Calculated properties

Task: estimate the r2SCAN+rVV10 result for the (015) face of Ba4N2Cl5 (space group Immm, No. 71).
Answer: surface energy 0.43 J/m2

Task: estimate the DFT (r2SCAN) result for the (0001) face of ScNbNi2Pb2 (space group R3m, No. 160) (no spin) (remark: may be polar).
Answer: surface energy 1.48 J/m2

Task: estimate the DFT (r2SCAN) result for the (301) face of Zr5AlSn2 (space group I4/mcm, No. 140).
Answer: surface energy 1.75 J/m2

Q: What does r2SCAN+rVV10 give for the (121) face of Ba8AuBi5 (space group I-4, No. 82)?
A: The surface energy is 0.60 J/m2.

Q: What does DFT (r2SCAN) give for the (010) face of KCuThS3 (space group Cmcm, No. 63)?
A: The surface energy is 0.31 J/m2.

Task: estimate the DFT (r2SCAN) result for the (001) face of La4Zn3Bi8 (space group I-42m, No. 121).
Answer: surface energy 0.66 J/m2

Q: What does DFT (r2SCAN) give for the (001) face of Cs3SCl (space group Pnma, No. 62)?
A: The surface energy is 0.15 J/m2.

Q: What does DFT (r2SCAN) give for the (001) face of Sc4O4TeS2 (space group Amm2, No. 38) (remark: may be polar)?
A: The surface energy is 0.89 J/m2.